DFT results

trigonal Zn4HgMg3Se8 (P3m1) (-3% biaxial strain in the (0001) plane) was studied in r2SCAN, where its calculated direct band gap equals 0.954 eV.
Within DD-r2SCANH, triclinic C5H9NO6S (P-1) (-1.5% uniaxial strain along [001]) is found to have a calculated direct band gap of 6.854 eV.
Within AM05, Lu2AlNbO7 (Cm) (+1.6% biaxial strain in the (001) plane, other dimensions held) is found to have a calculated direct band gap of 4.092 eV.
Cd3Sn4GeO8 (Pm) (at 3 GPa) was studied in HSE06, where its calculated direct band gap equals 1.067 eV.
Within DD-r2SCANH, NaAg2AlF6 (Fm-3m) (at 3 GPa) is found to have a calculated direct band gap of 7.104 eV.
α-AgGaO2 (R-3m) (+2.25% biaxial strain in the (0001) plane, other dimensions held) was studied in TPSSh, where its calculated direct band gap equals 2.670 eV, its total energy per atom referenced to zero strain equals 11.24 meV per atom and its ⟨σ_∥⟩ (tension positive) equals 6.749 GPa. When unstrained AgGaO2 (β, cristobalite structure, Pna21) is measured, the band gap is 2.18 eV.
orthorhombic Hg3CdSTe3 (Pmm2) was studied in HSE12s, where its calculated direct band gap equals 0.321 eV.
Within BEEF-vdW, trigonal Zn3Hg2Pb3S8 (P3m1) is found to have a calculated direct band gap of 0.826 eV.